PdSeICl (space group P$\bar{1}$) by r2SCAN+rVV10 => conduction-band effective mass 0.58 mₑ
K2CdSnS4 (space group I-4) by HSE => conduction-band effective mass 0.35 mₑ